Calculated properties

WYN$_{2}$ (P-1, No. 2), (01-1) face; r2SCAN meta-GGA; ionization potential (IP) 2.22 eV